Simulation summary

When F(As) in zincblende gallium arsenide (space group F-43m) (charge +1, spin 1/2, about Cs symmetry, nucleus: As with 4 Ga at 2.45 to 2.48 Å, 2.48 Å from the atom with the most spin) is calculated with HSE06 hybrid DFT (remark: this charge is never the stable one), the ⁷⁵As nuclear quadrupole coupling constant is 17.6 MHz, the asymmetry of the EFG tensor is 0.60, the spin density integrated over the atom's Voronoi cell is 0.040 electrons, the site-projected net spin of s character (PAW sphere) is 0.003 electrons, the p contribution to the site's PAW-sphere spin magnetisation is 0.014 electrons and the d-orbital spin population in the atom's PAW sphere is 0.002 electrons.
We ran LAK on r2SCAN geometries on an O atom (bonded to 2 In and 2 Ga; 2.79 Å from the defect) at interstitial H (charge -1; as H on metal; nearest metals In at 1.8 Å, Ga at 1.9 Å, Ga at 2.5 Å, Ga at 2.8 Å and In at 3.8 Å) in amorphous InGaZnO4 quenched at 3 K/ps (remark: such values missed their lab check; a learned potential made the glass; usually not the lowest form at this charge; includes a lasting rearrangement of the glass) and found that its ¹⁷O quadrupole coupling C_Q (eQV_zz/h) is -3.68 MHz.
When the aqueous cleavage of the Ga-O bond of Ga(OH)2(H2O)-OSn(OH)3 (a cluster model of an oxide of In, Ga, Zn or Sn, such as IGZO or ITO) by HF2⁻ (pathway with the entering group first bound to the metal, at 1 M etchant with 3 more explicit waters) is calculated with ωB97M-V/C-PCM//B3LYP-D4 (remark: this method missed its lab check; the metal has fewer neighbors than in many solids, so may react far more easily than its film; the metal may hold too few waters; ωB97M-V's barriers on metals are below measured ones; forms with a further bridge, which can be much lower, were left out), the ΔG‡(25 °C, largest rise from reactants or any earlier minimum) is 20.9 kJ mol⁻¹ and the log10 of the Eyring rate constant per bond (s⁻¹) at 25 °C and 1 M etchant is 9.1.
When the gas-phase reaction CoCp(CO) + Si(OH)2(OSiH3)2 → CoH(OSi(OH)(OSiH3)2)Cp(CO) (second reactant: a molecular model of a geminal silanol; surface modeled: silica) is calculated with ωB97M-V//ωB97X-D3(BJ) (remark: not checked against measurements), the H(TS) − H(separated reactants) at 298 K on the triplet (S = 1) surface is 112.8 kJ mol⁻¹.
When the reaction CH3CH(CH3)OH* → CH3CH(CH3)O* + H* on Ni(111) is calculated with harmonic transition-state theory on RPBE//rev-vdW-DF2, the log10 of the forward rate constant in s⁻¹ at 200 °C is 3.6, the log10 of the forward rate constant in s⁻¹ at 300 °C is 5.3, the log10 of the forward rate constant in s⁻¹ at 400 °C is 6.5, the 300 °C reverse rate constant per site at unit coverages, log10(k/s⁻¹) is 2.5 and the log10 γ at 300 °C, γ = reaction probability per gas-surface collision is -12.5.
When adsorbed SiF(CH3)2 on W(110) is calculated with rev-vdW-DF2, the net atoms-in-molecules (AIM) charge of the adsorbate is -0.36 e, the work function shift on adsorption at 1 adsorbate per 1.14 nm² is -0.55 eV and the highest adsorbate normal-mode frequency (harmonic approximation) is 3037 1/cm.
When Al0.75Sc0.25N (wurtzite), La content 4.17% of cation sites (fully relaxed, one Al34Sc12La2N48 SQS, uniform switching through the layered hexagonal (P6_3/mmc) structure) is calculated with DFT (PBEsol) (remark: not checked against measurements), the energy barrier for polarization reversal is 131.6 meV per formula unit, the ΔE between final and initial polarization states, E_final − E_initial, with dopants kept on their original sites is 10.7 meV per formula unit and the half the switched polarization along c is 113.6 μC/cm2.
When C(i) in magnesium oxide (space group Fm-3m) (1×10^20 uncharged defects per cm³, each with 2 unpaired electrons) is calculated with HSE06 (partly with r2SCAN force constants) + T-matrix and Boltzmann transport (remark: the same calculation in r2SCAN missed its lab check; leaves out scattering by the defect's spin or reorientation), the reduction in lattice thermal conductivity at 300 K is 27 % and the increase in inverse thermal conductivity at 300 K is 6.8 m K/kW.
We ran PBEsol (partly with r2SCAN force constants) + T-matrix and Boltzmann transport on Se(C) in 4H-silicon carbide (4H polytype, hexagonal C site, neutral charge state, orientationally averaged) (remark: the same calculation in r2SCAN missed its lab check; from a small supercell, whose images affect the defect strongly) and found that its lattice contribution to the thermal conductivity at 300 K with 1 × 10¹⁷ defects per cm³ is 421 W/m-K, its κ_L at 300 K with 1 × 10¹⁸ defects/cm³ is 393 W/m-K, its lattice thermal conductivity at 300 K for a defect concentration of 1 × 10¹⁹ cm⁻³ is 296 W/m-K and its lattice contribution to the thermal conductivity at 300 K with 1 × 10²⁰ defects per cm³ is 154 W/m-K.
We ran PBEsol on HSE06 geometries on P on N's site in beta-Si3N4 (space group P63/m) (charge +1, spin 1/2, on the N site with 3 Si at a mean 1.73 Å, about C3h symmetry, nucleus: Si with 4 N at 1.73 to 1.76 Å, 3.38 Å from the atom with the most spin, mean of 6 alike) (remark: this charge is never the stable one; the isotropic part lacks core polarization) and found that its ²⁹Si isotropic hf coupling (A_xx + A_yy + A_zz)/3 is 2.77 MHz and its b(²⁹Si) (A∥ = a + 2b) is -0.52 MHz.
When a hydroxyl's O at interstitial H (charge +1) in amorphous In-Ga-Zn-O (In:Ga:Zn = 5:1:3) is calculated with LAK with a full core hole on r2SCAN geometries (remark: such values missed their lab check; a learned potential made the glass; some sites aren't minima in HSE06; some sites include a lasting rearrangement of the glass), the mean O K-edge absorption onset over 16 sites (cross-section threshold 0.25 Mb, 1 eV broadening, calibrated to the measured ZnO peak) is 533.31 eV, the O K-edge onset (σ = 0.25 Mb, 1 eV broadening, calibrated to expt. ZnO peak, min. of 16 sites) is 532.74 eV, the upper end of the range of oxygen K-edge onsets across 16 sites (defined at 0.25 Mb, 1 eV spectral broadening, energy axis calibrated with the measured ZnO peak) is 533.94 eV, the 1σ spread in the O K-edge onset energy across 16 sites is 0.42 eV, the mean O K-edge leading-edge position at 0.25 Mb for the 6 sites with 2 In and 1 Zn in the first coordination shell (1 eV broadening, calibrated to the experimental ZnO peak position) is 533.23 eV and the mean O K-edge absorption onset over the 5 sites bonded to 3 In (cross-section threshold 0.25 Mb, 1 eV broadening, calibrated to the measured ZnO peak) is 533.10 eV.
We ran LAK on r2SCAN geometries on an O atom (bonded to 2 In and 1 Ga; 3.64 Å from the defect) at an O vacancy (charge 0; the missing O was bonded to 1 In and 1 Ga; nearest metals Ga at 1.6 Å, In at 1.7 Å, Ga at 2.8 Å, Zn at 3.0 Å and Ga at 3.7 Å) in amorphous In-Ga-Zn-O (In:Ga:Zn = 1:4:1) (remark: such values missed their lab check; a learned potential made the glass) and found that its ¹⁷O quadrupole coupling C_Q (eQV_zz/h) is 4.70 MHz.